Computed values

Calculations on Cr on Ga's site in beta-Ga2O3 in C2/m (charge +1, spin 1, on the Ga site with 6 O at a mean 2.00 Å, about Cs symmetry, nucleus: Ga with 6 O at 1.93 to 2.10 Å, 3.06 Å from the atom with the most spin, mean of 2 alike) with r2SCAN on HSE06 geometries (remark: the isotropic part lacks core polarization; in a test radical the isotropic part was over 25% off the all-electron value) yield an isotropic hf interaction constant a of ⁶⁹Ga of 43.2 MHz and a Ga-69 dipolar hyperfine constant A_dip (A∥ = A_iso + 2A_dip) of 1.45 MHz. Calculations on interstitial Fe in wurtzite GaN in P63mc (charge +1, spin 3/2, about C3v symmetry, nucleus: Ga with 4 N at 1.94 to 1.97 Å, 4.06 Å from the atom with the most spin, mean of 3 alike) with DFT-HSE06 (remark: the isotropic part lacks core polarization) yield an isotropic hf interaction constant a of ⁶⁹Ga of 9.55 MHz and a Ga-69 dipolar hyperfine constant A_dip (A∥ = A_iso + 2A_dip) of 0.87 MHz. Calculations on a Re-on-Ga substitution in IGZO (InGaZnO4) in P2/m (Ga and Zn ordered in rows, charge +3, spin 1/2, about Cs symmetry, nucleus: Ga with 4 O at 1.84 to 1.93 Å, 3.29 Å from the atom with the most spin) with DD-PBE0 on HSE06 geometries (remark: the isotropic part lacks core polarization) yield an isotropic hf interaction constant a of ⁶⁹Ga of 63.6 MHz and a Ga-69 dipolar hyperfine constant A_dip (A∥ = A_iso + 2A_dip) of 3.48 MHz. Calculations on an As vacancy defect in gallium(III) arsenide (GaAs) (charge +2, spin 1/2, about C3v symmetry, nucleus: Ga with 4 As at 2.45 to 2.49 Å, 3.84 Å from the atom with the most spin, mean of 6 alike) with DFT-HSE06 (remark: this charge is never the stable one; the isotropic part lacks core polarization) yield an isotropic hf interaction constant a of ⁶⁹Ga of 32.0 MHz and a Ga-69 dipolar hyperfine constant A_dip (A∥ = A_iso + 2A_dip) of 1.54 MHz.